Calculated properties

Compound	Case	Functional	Remark	Result
reaction cyclo[C(CH2CH3)CH2CH2CHCH]* → EtCpH* + H* on Al/Ru-terminated RuAl(110)	EtCpH: 1-ethylcyclopentadiene	rev-vdW-DF2	not checked against measurements	reaction energy with each species adsorbed separately -0.41 eV
clean m-ZrO$_{2}$(001)	etch step SF4(g) → 2 F (each on 2 Zr) + SF2 (on 1 O), with the surface's Zr-O parted (SF4 breaking its S-F bond), 1.07 nm² supercell	rev-vdW-DF2//r²SCAN+rVV10	not checked against measurements; the surface is metastable, as it has a lower form	reaction energy with the separated reactants as the zero of energy -4.64 eV
the reaction AlH(CH3)2* → AlH(CH3)* + CH3* on Al/Cu-terminated η2-CuAl(001) (axes b < c < a)	-	r²SCAN+rVV10//rev-vdW-DF2	this method puts whole depositions too far uphill	reaction energy with each species adsorbed separately -0.08 eV
reaction Al(C2H5)2(Cp)* → Al(C2H5)(Cp)* + C2H5* on Al-terminated Ni2Al3(10-11)	-	optB88-vdW//rev-vdW-DF2	this method puts whole depositions too far uphill; an adsorbate's ring lies on the surface, and has nearly left its metal	reaction energy with each species adsorbed separately -0.51 eV
reaction Ni(CH3CH(CH2)NC(CH3)NCH(CH3)CH3)* → Ni* + CH3CH(CH2)NC(CH3)NCH(CH3)CH3* on Ni/Si-terminated NiSi(010) (axes b < a < c)	-	rev-vdW-DF2	this method puts whole depositions too far uphill	reaction energy with each species adsorbed separately -0.01 eV
the reaction MoH* → Mo* + H* on Mo/Si-terminated tetragonal MoSi2(110)	-	rev-vdW-DF2	this method puts whole depositions too far uphill	reaction energy with each species adsorbed separately 0.31 eV
amorphous CaMgSi2O6	reaction Mg-O + NH3 → Mg-NH2 + H-O of one molecule with one Mg-O bond, at one 1.99 Å bond picked as typical, with the attacked Mg bonded to 5 O, and the leaving O to 1 Si, 1 Mg and 1 Ca at angles of 101° and 114° to the bond	PBE0-D3(BJ) on r²SCAN+rVV10 geometries	the same calculation in r2SCAN+rVV10 missed its lab check on reaction energies; a learned potential made the glass; other bonds change too; the search is unsure in glasses with a metal; the product is barely a minimum	ΔE$_{rxn}$ (vs. free molecule + empty glass, negative = favourable) 1.75 eV
elementary step C$_{2}$H$_{6}$* → C$_{2}$H$_{5}$* + H* on the Si-terminated (210) surface of HfSi (cell with b < c < a)	-	optB88-vdW//rev-vdW-DF2	not checked against measurements	reaction energy with each species adsorbed separately 0.65 eV
N$_{2}$H$_{4}$* → NH$_{2}$NH* + H* on Mo(110) already carrying 1.7 × 10¹⁴ C$_{6}$H$_{6}$/cm²	supercell area of 1.75 nm²	RPBE//rev-vdW-DF2	not checked against measurements	reaction energy with each species adsorbed separately -1.11 eV
elementary step SiHCl$_{3}$* → SiHCl$_{2}$* + Cl* on the Si termination of NbSi$_{2}$(10$\bar{1}$2) at 16.3 nm⁻² F precoverage	supercell area of 1.53 nm²	optB88-vdW//rev-vdW-DF2	not checked against measurements; the surface itself rearranges; the layer rearranges into a higher form than its reference, and a lower one may exist; an adsorbed state may be short-lived; the layer has a lower arrangement that the search missed; may include a further rebuilding of the surface	reaction energy with each species adsorbed separately 1.44 eV
reaction Ni(tmeda)Cl* → NiCl* + tmeda* on Ni(111)	tmeda: tetramethylethylenediamine	RPBE//rev-vdW-DF2	this method puts whole depositions too far uphill	reaction energy with each species adsorbed separately 1.19 eV
amorphous InGaZnO$_{4}$ network	reaction In-O + H2S → In-SH + H-O of one molecule with one In-O bond, mean value for 3 representative bonds	PBE0-D3(BJ) on r²SCAN+rVV10 geometries	the same calculation in r2SCAN+rVV10 missed its lab check on reaction energies; a learned potential made the glass; the search is unsure in glasses with a metal; many such bonds gave no path; at some sites the attacked bond doesn't fully break	ΔE$_{rxn}$ (vs. free molecule + empty glass, negative = favourable) 1.88 eV
amorphous Ta$_{2}$O$_{5}$ network	reaction Ta-O + HBr → Ta-Br + H-O of one molecule with one Ta-O bond, at one Ta–O–Ta bridge of 147° chosen for a low-energy transition state and product, scissile bond 1.9 Å, 5 O around the attacked Ta, 2 Ta around the leaving O	PBE0-D3(BJ) on r²SCAN+rVV10 geometries	the same calculation in r2SCAN+rVV10 missed its lab check on reaction energies; a learned potential made the glass; other bonds change too; the search is unsure in glasses with a metal; the attacked bond doesn't fully break	ΔE$_{rxn}$ (vs. free molecule + empty glass, negative = favourable) -0.47 eV
Al(CH$_{2}$CHCH$_{2}$)(C$_{2}$H$_{5}$)$_{2}$* → Al(C$_{2}$H$_{5}$)$_{2}$* + CH$_{2}$CHCH$_{2}$* on Al-terminated NiAl(100)	-	optB88-vdW//rev-vdW-DF2	this method puts whole depositions too far uphill	reaction energy with each species adsorbed separately -0.58 eV
the reaction CH3CH2I* → C2H5* + I* on Ir(111) precovered with 7.8 CO per nm²	1.03 nm² cell	r²SCAN+rVV10//rev-vdW-DF2	not checked against measurements; the layer rearranges into a higher form than its reference, and a lower one may exist	reaction energy with each species adsorbed separately -0.95 eV
SiI$_{2}$N(CH$_{3}$)$_{2}$* → N(CH$_{3}$)$_{2}$* + SiI$_{2}$* on Si-terminated Mo$_{5}$Si$_{3}$(110)	-	r²SCAN+rVV10//rev-vdW-DF2	not checked against measurements	reaction energy with each species adsorbed separately -0.72 eV
the reaction SiHCl3* → SiCl3* + H* on Rh(100)	-	RPBE//rev-vdW-DF2	not checked against measurements	reaction energy with each species adsorbed separately -1.75 eV
clean Pt(111)	reaction Me* + H* → CH4 (ligand's removal by adsorbed hydrogen; following CH4 → Me* + H*), 1.07 nm² supercell	RPBE//r²SCAN+rVV10	not checked against measurements; its electronic state is in doubt	energy of reaction to the separated products -0.34 eV; ΔE$_{rxn}$ (adsorbed products, before desorption) -0.19 eV; product desorption energy -0.15 eV
AlN(10$\bar{1}$0) surface terminated by one NH$_{2}$ per top-layer Al and one H per top-layer N	reaction N-H* + N-Ga(NH2)2* → (N)2Ga(NH2)* + NH3 (condensation; following N-H* + GaMe3 → N-GaMe2* + CH4 and then N-GaMe2* + NH3 → N-GaMe(NH2)* + CH4 and then N-GaMe(NH2)* + NH3 → N-Ga(NH2)2* + CH4; the grafted Ga is bonded to one N and one NH2 of the surface), 0.93 nm² supercell	ωB97M-V//r²SCAN+rVV10	not checked against measurements	energy of reaction to the separated products 1.96 eV; ΔE$_{rxn}$ (separated products, best site found) 1.58 eV; ΔE$_{rxn}$ (adsorbed products, before desorption) 0.49 eV; product desorption energy 1.47 eV
hydroxylated monoclinic HfO$_{2}$ ($\bar{1}$11) with terminal and bridging OH densities of 2.3 and 2.3 nm⁻² respectively	reaction O-H* + O-SiH2(NEt2)* → (O)2SiH2* + HNEt2 (later ligand exchange; following O-H* + SiH2(NEt2)2 → O-SiH2(NEt2)* + HNEt2; the grafted Si is bonded to one O of the surface), cell area 1.31 nm²	HSE06-D3(BJ)//r²SCAN+rVV10	not checked against measurements	reaction energy to separated products at the most favourable site found 0.70 eV
dissociation of adsorbed CH$_{3}$OH into adsorbed CH$_{2}$OH and H on the Hf/N-terminated HfN(100) surface	-	r²SCAN+rVV10//rev-vdW-DF2	not checked against measurements	reaction energy with each species adsorbed separately -0.53 eV
reaction Zr(MeCp)(CH3)* → Zr(MeCp)* + CH3* on Si-terminated ZrSi2(021) (axes c < a < b)	-	optB88-vdW//rev-vdW-DF2	this method puts whole depositions too far uphill	reaction energy with each species adsorbed separately -1.11 eV
α-quartz SiO2(10-10) with 7.6 vicinal silanols per nm²	etch step (*O)Si(OH)3 + H2O(g) + H2O(g) → *OH + H2O(g) + Si(OH)4(g) (H2O breaking the last Si-O back bond, with a second H2O as the proton's relay; once the site has reacted with 2 H2O), 1.31 nm² cell	r²SCAN+rVV10	not checked against measurements; other bonds change too	overall reaction energy (isolated reactants to isolated products) 0.96 eV; reaction energy ΔE$_{r}$ (free reactants to adsorbed products, desorption excluded) -0.97 eV
five-coordinate site of α-AlF$_{3}$(01$\bar{1}$2)	ligand transfer F* + AlCl(CH3)2 → Cl* + AlF(CH3)2, which hands Cl to a top Al atom (originally bonded to 5 F; already with 1 Cl in place of as many F), 1.92 nm² supercell	rev-vdW-DF2//r²SCAN+rVV10	not checked against measurements; other bonds change too; the ligand ends on another atom	overall reaction energy, separated reactants to separated products 0.25 eV
surface reaction CH3C(CH2)NCCH3* → CH3CNC(CH2)CH2* + H* over θ-CuAl2(101) (Al/Cu termination)	-	RPBE//rev-vdW-DF2	not checked against measurements	reaction energy with each species adsorbed separately 0.21 eV
reaction BH$_{3}$* → BH$_{2}$* + H* on Ru(0001) precovered with 1.3 hfac per nm²	1.59 nm² cell, hfac: hexafluoroacetylacetonate	rev-vdW-DF2	not checked against measurements	reaction energy with each species adsorbed separately 0.10 eV
dissociation of adsorbed TiCl$_{4}$ into adsorbed TiCl$_{3}$ and Cl on the Si/Ti-terminated Ti$_{5}$Si$_{3}$(0001) surface	-	r²SCAN+rVV10//rev-vdW-DF2	this method puts whole depositions too far uphill; run without spin, with rev-vdW-DF2's change with spin added; the program warned about an electronic state	reaction energy with each species adsorbed separately -2.37 eV
amorphous La$_{2}$O$_{3}$ network	reaction La-O + H2O → La-OH + H-O of one molecule with one La-O bond, reaction at one typical 2.35 Å bond, where the attacked La has 6 O ligands and the departing O binds 4 La at 92°, 100° and 159° to that bond	r²SCAN on r²SCAN+rVV10 geometries	the same calculation in r2SCAN+rVV10 missed its lab check on reaction energies; a learned potential made the glass; other bonds change too; the search is unsure in glasses with a metal; the molecule splits at another bond first; the attacked bond doesn't fully break	ΔE$_{rxn}$ (vs. free molecule + empty glass, negative = favourable) -1.49 eV
(000$\bar{1}$) face of 4H-SiC with a monolayer of H, one on each top C atom	etch step (*Si)3CH + OH(g) → (*Si)3C• + H2O(g) (OH• taking H), 0.98 nm² supercell	HSE06-D3(BJ)//r²SCAN+rVV10 with a CCSD(T) cluster correction	not checked against measurements; on the hexagonally stacked one of this polytype's two terraces	overall reaction energy, separated reactants to separated products -0.81 eV; energy of the adsorbed products relative to the separated reactants, before desorption -1.08 eV; E$_{des}$ of the gaseous product 0.27 eV
(100) surface of LiF	ligand transfer F* + AlH(CH3)2 → H* + AlF(CH3)2, which hands H to a top Li atom (originally bonded to 5 F), 1.18 nm² supercell	r²SCAN+rVV10	not checked against measurements; the ligand ends on another atom	overall reaction energy, separated reactants to separated products 0.71 eV
decomposition of adsorbed AlH(CH$_{3}$)$_{2}$ to adsorbed Al(CH$_{3}$)$_{2}$ and adsorbed H on aluminum-terminated Al$_{3}$Ta(110) with 17.2 preadsorbed aluminum atoms per square nanometer	supercell area of 1.4 nm²	r²SCAN+rVV10//rev-vdW-DF2	this method puts whole depositions too far uphill	reaction energy with each species adsorbed separately -0.12 eV
clean InN(0001)-(2×2) with In adatoms	reaction C3H8(g) → CH(CH3)2* + H* (dissociative adsorption; CH(CH3)2 goes to the In adatom and H to the In rest atom) at an adatom and the nearest rest atom (bare In and bare In), 1.30 nm² supercell	r²SCAN+rVV10	not checked against measurements	reaction energy with the separated reactants as the zero of energy, to the product -0.10 eV